Simulation summary

[rev-vdW-DF2] reaction O2* → 2 O* on Ir(111) precovered with 2.5 Me-amd per nm², 1.61 nm² cell, Me-amd: N,N'-dimethylacetamidinate (remark: this method missed its lab check on clean surfaces' barriers; an adsorbed state may be short-lived): activation barrier from the adsorbed reactant = 0.05 eV
[optB88-vdW//rev-vdW-DF2] reaction Ru(EtCp)(dmpd)* → Ru(EtCp)* + dmpd* on Ru(0001) precovered with 7.5 CO per nm², 1.59 nm² cell, dmpd: 2,4-dimethylpentadienyl (remark: the same calculation in rev-vdW-DF2 missed its lab check on clean surfaces' barriers; the barrier may be too high, as the path starts above the reactants' lowest state; DFT didn't follow the whole path): activation barrier from the adsorbed reactant = 1.86 eV
[RPBE//rev-vdW-DF2] reaction MoO2(acac)2* → MoO2(acac)* + acac* on Mo(110) precovered with 5.7 CH3 per nm², 1.75 nm² cell, acac: acetylacetonate (remark: only an estimate, as no saddle converged): activation barrier from the adsorbed reactant = 1.71 eV, energy of the transition state relative to the gas-phase reactant = 1.56 eV, energy of the transition state less that on the clean surface, both relative to the gas = 4.07 eV
[optB88-vdW//rev-vdW-DF2] the reaction cyclo[C(CHCH2)CHCHCHCH]* → cyclo[C(CHCH)CHCHCHCH]* + H* on Rh(100) (remark: the same calculation in rev-vdW-DF2 missed its lab check): activation barrier from the adsorbed reactant = 0.60 eV